Q: What does RPBE give for a single Co atom adsorbed at the B step edge (triangular microfacet) of Pd(111) (remark: the same calculation in r2SCAN+rVV10 missed its lab check on barriers; the adatom is metastable, as it's lower once it enters or rearranges the surface; the slab's magnetism may be an artefact)?
A: The upper-terrace surface diffusion activation energy, hop mechanism is 0.131 eV, the hopping activation energy along the base of the step is 0.257 eV, the step-descent barrier by hopping, from the upper step edge is 0.579 eV, the Ehrlich-Schwoebel (ES) barrier, hopping mechanism, as descent saddle minus terrace saddle is 0.467 eV, the step-descent barrier by exchange, from the upper step edge is 0.102 eV and the Ehrlich–Schwoebel barrier for exchange (step-descent saddle energy minus terrace saddle energy) is -0.010 eV.

Q: What does RPBE give for a stepped Ni(100) surface with a single Al adatom at a close-packed step (remark: the same calculation in r2SCAN+rVV10 missed its lab check on barriers)?
A: The upper-terrace surface diffusion activation energy, hop mechanism is 0.622 eV, the hopping activation energy along the base of the step is 0.404 eV, the step-descent barrier by hopping, from the upper step edge is 0.846 eV, the Ehrlich-Schwoebel (ES) barrier, hopping mechanism, as descent saddle minus terrace saddle is 0.302 eV, the step-descent barrier by exchange, from the upper step edge is 0.635 eV and the Ehrlich–Schwoebel barrier for exchange (step-descent saddle energy minus terrace saddle energy) is 0.091 eV.

Q: What does GGA-PBEsol give for a single Ti adatom at a B step (with a triangular microfacet) of Os(0001) (remark: the same calculation in r2SCAN+rVV10 missed its lab check on barriers)?
A: The upper-terrace surface diffusion activation energy, hop mechanism is 0.424 eV, the hopping activation energy along the base of the step is 0.343 eV, the step-descent barrier by hopping, from the upper step edge is 0.834 eV, the Ehrlich-Schwoebel (ES) barrier, hopping mechanism, as descent saddle minus terrace saddle is 0.609 eV, the step-descent barrier by exchange, from the upper step edge is 1.381 eV and the Ehrlich–Schwoebel barrier for exchange (step-descent saddle energy minus terrace saddle energy) is 1.156 eV.

Task: estimate the GGA-PBEsol result for a single Ni adatom at a close-packed step of Rh(100) (remark: the same calculation in r2SCAN+rVV10 missed its lab check on barriers).
Answer: upper-terrace surface diffusion activation energy, hop mechanism 0.872 eV, hopping activation energy along the base of the step 0.707 eV, step-descent barrier by hopping, from the upper step edge 1.163 eV, Ehrlich-Schwoebel (ES) barrier, hopping mechanism, as descent saddle minus terrace saddle 0.338 eV, step-descent barrier by exchange, from the upper step edge 1.139 eV and Ehrlich–Schwoebel barrier for exchange (step-descent saddle energy minus terrace saddle energy) 0.315 eV